PbMgSe2 in R-3m (at 1 GPa) was studied in r²SCAN, where its atomic volume equals 24.5 Å³/atom.
A free-standing 2D crystal of S1 Se5 Sn3 was studied in GLLB-SC, where its reciprocal of the direction-averaged inverse hole effective mass equals 0.429 m_e.
Within r2SCAN+D3(BJ), Al1 Ga2 N4 Y1 in Pm, no. 6 (remark: doubtful: it includes the strain energy of another functional's geometry) is found to have a formation enthalpy of -1.06 eV atom⁻¹.
Within LDA, C1 Ge1 Si1 Sn1 in Pmn21, no. 31 (uniaxial [100] strain of -3%) is found to have a D(E) averaged from about 0.2 eV below to about 0.2 eV above E_F of 0.292 states/eV per atom.
Within Stillinger-Weber (force field), ordered ZnSe0.25Te0.375S0.375 in Pm, no. 6 is found to have an atomic volume of 23.9 Å³/atom.
Within PET-MAD-S 1.6 (machine-learned potential), a free-standing 2D crystal of Hf1 Si1 Te1 (remark: without LO-TO splitting) is found to have a highest Γ-point phonon frequency of 320 cm^-1.
Hf1 Nb2 O9 Pb3 in Cmmm, no. 65 (+1.2% isotropic strain within the (001) plane) was studied in PBEsol, where its D(E) averaged from about 0.4 eV below to about 0.4 eV above E_F equals 0.312 states/eV per atom and its mean biaxial stress (tension positive) equals 4.374 GPa.
cadmoselite (CdSe) (uniaxial [0001] strain of -1%) was studied in PET-OMat-S+D3(BJ) (machine-learned potential), where its lowest ω_opt(Γ) (< 0 if imaginary) equals 30.66 cm^-1.
ordered Hf0.25Zr0.25Ti0.5Se2 in P422, no. 89 was studied in PBEsol, where its lowest ω_opt(Γ) (< 0 if imaginary) equals -61.02 cm^-1.
Within PBE0@PBE, ilmenite-type LiTaO3 is found to have a computed lowest direct bandgap of 7.011 eV. When LiTaO3 (R3c) is measured, the smallest direct gap is 4.9 eV (298 K).
L12 NbCo3 in Pm-3m was studied in PBE, where its bulk elastic modulus equals 236 GPa.
Bi2 Cs1 Mn2 in I4/mmm, no. 139 was studied in PBE (remark: not the ground state), where its net spin moment equals 1.69 μB/atom.
Within MACE-MPA-0 (machine-learned potential), LaMn2Ag3 in P6/mmm is found to have a VRH shear modulus G of 35.12 GPa, a polycrystalline Young's modulus (Hill) of 90.28 GPa, a single-crystal elastic constant C11 of 101.8 GPa, a single-crystal elastic constant C12 of 41.60 GPa, a single-crystal elastic constant C13 of 53.28 GPa and a single-crystal elastic constant C33 of 144.2 GPa.
Mo1 Nb1 in Pm-3m, no. 221 was studied in r²SCAN (remark: without LO-TO splitting), where its highest Γ-point phonon frequency equals 256 cm^-1.
ordered PbZr0.5Ti0.5O3 in P4/mmm, no. 123 was studied in PBE0, where its computed band gap E_g equals 4.06 eV.
Within PBEsol, Bi2 Mg1 O5 in Cmcm, no. 63 (under 3 GPa pressure) is found to have a lattice constant a of 4.235 Å, a unit-cell parameter b of 10.61 Å, a unit-cell parameter c of 10.73 Å, a density ρ of 7.195 g cm⁻³, a mean NN distance of 2.110 Å and a distance from oxygen to the closest atom in its first coordination shell of 2.013 Å.
Within PBEsol, rock-salt SiC in Fm-3m is found to have a D(E) averaged from about 0.2 eV below to about 0.2 eV above E_F of 0.140 states/eV per atom and an energy difference ΔE with respect to the P3m1 phase of 657.8 meV atom⁻¹.
Within GLLB-SC, As1 F5 in I4/m, no. 87 (-0.5% isotropic strain within the (001) plane) is found to have a computed band gap E_g of 6.54 eV.
Within PBE, ordered Ge1.5Sn1.5N4 in P-6, no. 174 (+2.4% isotropic strain within the (0001) plane) is found to have a lattice strain Δd/d_0 of the (0001) planes of -0.804 %.
As1 Ga3 N2 in P3m1, no. 156 (+1% isotropic strain within the (0001) plane) was studied in WC, where its computed band gap E_g equals 0.00 eV.
Bi1 Li2 Pb1 Sb1 in P4mm, no. 99 was studied in MS2, where its D(E) averaged from about 0.2 eV below to about 0.2 eV above E_F equals 0.425 states/eV per atom.
ordered Mg0.75Zn0.25Ge0.5Si0.5N2 in P1, no. 1 was studied in PET-OMat-S (machine-learned potential), where its formation enthalpy equals -0.83 eV atom⁻¹.
Within PBE, SrHfBi2Sb4 in P4/mmm (at 1 GPa) (remark: doubtful: the k-mesh, or the interpolation on it, may be too coarse) is found to have a total DOS at the Fermi energy of 0.720 states/eV per atom.
Al10 Nb1 W1 in P312, no. 149 (+3% isotropic strain within the (0001) plane) was studied in LAK, where its D(E) averaged from about 0.4 eV below to about 0.4 eV above E_F equals 0.277 states/eV per atom.
Within PBE, Hf1 Ir1 Si2 in Pmma, no. 51 is found to have a D(E) averaged from about 0.2 eV below to about 0.2 eV above E_F of 0.545 states/eV per atom.
Within PET-OMAD-S (machine-learned potential), ordered TiSi0.75Ge0.25 in P2/m, no. 10 is found to have a formation enthalpy of -0.60 eV atom⁻¹.
Within AM05, Mo2 N4 Nb1 Ti1 in Pmmm, no. 47 (remark: without LO-TO splitting) is found to have a highest Γ-point phonon frequency of 605 cm^-1.
BaIrAgIn2 in I4mm (+1% uniaxial strain along [110]) was studied in r²SCAN, where its lattice constant a equals 4.630 Å, its unit-cell parameter c equals 11.88 Å, its density ρ equals 8.702 g cm⁻³, its mean NN distance equals 2.864 Å, its distance from barium to the closest atom in its first coordination shell equals 3.490 Å and its d_max from Ba to its first coordination shell equals 3.857 Å.
HfWTi2O8 in C222 (+1% biaxial strain in the (001) plane) was studied in revPBE, where its net spin moment equals 0.15 μB/atom.
Within revPBE+D3(BJ), Al1 B1 N2 in P-3m1, no. 164 (under 4.5 GPa pressure) is found to have an average electron effective mass of 0.48 m_e.
Ta2NbVGe2 in P3m1 was studied in PET-OMat-S (machine-learned potential) (remark: without LO-TO splitting), where its highest Γ-point phonon frequency equals 293 cm^-1.
La1 Si2 Zn3 in P6/mmm, no. 191 was studied in PBEsol (remark: doubtful), where its D(E) averaged from about 0.2 eV below to about 0.2 eV above E_F equals 0.456 states/eV per atom.